Calculated properties

[r²SCAN+rVV10] ScNiF6 (R-3), 6 GPa: calculated bandgap energy = 0.84 eV
[DFT-HSE06] InAlBi2 (R3m): atomic volume = 35.2 Å3/atom
[DFT-HSE06] SrMg2Sn2 (I4/mmm): formation energy = -0.27 eV per atom
[PET-OMat-S (machine-learned potential)] Hf4PbSiAs6 (I-42m): lowest Γ-point phonon frequency excluding acoustic modes (imaginary reported as negative) = 54.74 cm-1
[DFT-HSE06] LiAgAl2Te2Se2 (C2): atomic volume = 26.8 Å3/atom
[DFT-r2SCAN] Na2AlGaS4 (I-4): ε(0) = 7.5
[PET-OMAD-S (machine-learned potential)] GaAl4As2Bi3 (I-4m2): atomic volume = 28.0 Å3/atom
[DFT-r2SCAN] LaPdBi2 (P4/nmm): average DOS within approximately ±0.2 eV of the Fermi level = 0.625 states/eV per atom